DFT results

r²SCAN run on Na₄AgTeO₆ (C2/m, monoclinic) finished: maximum local magnetic moment = 0.36 Bohr magnetons, μ0M = 0.00 T, energy of the lowest non-ferromagnetic order relative to the ferromagnetic state = -67 meV per magnetic atom
r²SCAN run on Li₂CrN₂ (Ibam, orthorhombic) finished: maximum local magnetic moment = 1.07 Bohr magnetons, μ0M = 0.00 T, energy of the lowest non-ferromagnetic order relative to the ferromagnetic state = -96 meV per magnetic atom
r2SCAN+U run on VO (P4₂/mmc, tetragonal) finished: maximum local magnetic moment = 1.80 Bohr magnetons, μ0M = 0.00 T, energy of the lowest non-ferromagnetic order relative to the ferromagnetic state = -124.1 meV per magnetic atom
r²SCAN run on Y₂FeAl₄Ge₂ (I4/mmm, tetragonal) finished: maximum local magnetic moment = 1.18 Bohr magnetons, μ0M = 0.00 T, magnitude of the spin polarisation P at the Fermi energy = 0.0 %, energy of the lowest non-ferromagnetic order relative to the ferromagnetic state = -48 meV per magnetic atom
r2SCAN+U run on KCoF₄ (Cmc2₁, orthorhombic) finished: maximum local magnetic moment = 3.06 Bohr magnetons, μ0M = 0.00 T, energy of the lowest non-ferromagnetic order relative to the ferromagnetic state = -80 meV per magnetic atom
r²SCAN run on K₂MnSe₂ (Ibam, orthorhombic) finished: maximum local magnetic moment = 4.18 Bohr magnetons, μ0M = 0.00 T, energy of the lowest non-ferromagnetic order relative to the ferromagnetic state = -159 meV per magnetic atom
GGA-PBE run on CoCrO₃ (R3c, rhombohedral) finished: maximum local magnetic moment = 2.21 Bohr magnetons, μ0M = 0.76 T, energy of the lowest non-ferromagnetic order relative to the ferromagnetic state = 24 meV per magnetic atom
r2SCAN+rVV10 run on CsNiI₃ (P6₃/mmc, hexagonal) finished: maximum local magnetic moment = 1.42 Bohr magnetons, μ0M = 0.00 T, energy of the lowest non-ferromagnetic order relative to the ferromagnetic state = -18 meV per magnetic atom
r²SCAN run on Na₂Fe(SO₄)F₂ (C2/c, monoclinic) finished: maximum local magnetic moment = 3.36 Bohr magnetons, μ0M = 0.00 T, energy of the lowest non-ferromagnetic order relative to the ferromagnetic state = -4 meV per magnetic atom
r2SCAN+rVV10 run on RbNaVSe₃ (C2/c, monoclinic) (remark: the magnetic order is undecided) finished: maximum local magnetic moment = 1.10 Bohr magnetons, μ0M = 0.07 T, energy of the lowest non-ferromagnetic order relative to the ferromagnetic state = 0.0 meV per magnetic atom
r2SCAN+U run on RbPdCrF₆ (Pnma, orthorhombic) finished: maximum local magnetic moment = 2.38 Bohr magnetons, μ0M = 0.09 T, energy of the lowest non-ferromagnetic order relative to the ferromagnetic state = -33 meV per magnetic atom
r2SCAN+U run on CdMn₂O₃ (Cc, monoclinic) finished: maximum local magnetic moment = 4.02 Bohr magnetons, μ0M = 0.00 T, energy of the lowest non-ferromagnetic order relative to the ferromagnetic state = -73 meV per magnetic atom
r²SCAN run on Li₃Mg₂OsO₆ (C2/m, monoclinic) finished: maximum local magnetic moment = 1.41 Bohr magnetons, μ0M = 0.00 T, energy of the lowest non-ferromagnetic order relative to the ferromagnetic state = -19 meV per magnetic atom
GGA-PBE run on Fe2O3 (C2/m) finished: maximum local magnetic moment = 3.34 Bohr magnetons, μ0M = 0.00 T, energy of the lowest non-ferromagnetic order relative to the ferromagnetic state = -357 meV per magnetic atom [experimental value: Fe2O3 (maghemite): saturation magnetisation = 0.54 T; Fe2O3 (α, corundum, R-3c): ordered moment = 5 μB (for Fe, approximate, neutron diffraction)]
r²SCAN run on RbFe₂F₆ (I4₁, tetragonal) finished: maximum local magnetic moment = 3.75 Bohr magnetons, μ0M = 0.00 T, magnitude of the spin polarisation P at the Fermi energy = 0.0 %, energy of the lowest non-ferromagnetic order relative to the ferromagnetic state = -46 meV per magnetic atom
GGA-PBE run on LiMnVF₆ (P3̄1c, trigonal) finished: maximum local magnetic moment = 4.22 Bohr magnetons, μ0M = 0.33 T